DFT results

We ran MACE-MPA-0 (machine-learned potential) on orthorhombic ordered SnPbSe₀.₅Te₁.₅ (space group Cmmm) (under 1 GPa pressure) and found that its average volume per atom is 32.1 Å^3/atom.